trigonal MgCd4ZnS6 (space group P3m1), -2.4% (10-10) biaxial strain by vdW-DF2 => calculated band gap 1.5 eV
tetragonal IrMn (space group P4/mmm), -1.2% (001) biaxial strain by DFT-LDA => calculated band gap 0.0 eV
monoclinic InSe (space group C2/m), +2.25% biaxial strain in the (010) plane, other dimensions held by HSE06@PBE => calculated band gap 1.0 eV; vs observed: unstrained InSe (phase not stated): band gap = 1.2 eV (direct, bulk)
cubic CdS (space group F-43m), (110) biaxial strain, ε_∥ = -1.5%, ε_⊥ = 0 by GGA-PBE => calculated band gap 1.1 eV; vs observed: unstrained CdS (sphalerite, F-43m): band gap = 2.42 eV (298 K)